Calculated properties

[r2SCAN] AlCr3C2 MAX phase (P6_3/mmc, No. 194), spin-paired calculation: mass per unit volume = 5.64 g/cc, energy of cohesion = 4.83 eV/atom, electronic DOS g(EF) = 1.203 per eV per atom